Simulation summary

Crystal; Space group; Case; Functional; Computed band gap [eV]; measured
Y₄GeBiSe₂; No. 74; at p = 0.5 GPa; r²SCAN; 0.00; -
HfCr₃Al₂C₂; No. 156; -; HSEsol+SOC; 0.00; -
C10H12N2; P21/c; -; PBEsol+D3(BJ); 4.02; -
Co₃Al₂Si; No. 123; (100)-layered antiferromagnetic order; mBEEF; 0.00; -
AlIn2GaP3Sb; Pm; -; HSE06; 1.11; -
Au3Cd2AsO6; C2/m; on the lattice of Ag3Cd2AsO6; vdW-DF3-opt2; 0.00; -
PuPt₂; No. 227; -; rev-vdW-DF2; 0.00; band gap = 0 eV (MgCu2 type, metallic, no gap)
HgAl₄As₄S; No. 160; in the unit cell of HgGa₄As₄S; GGA-PBEsol; 1.14; -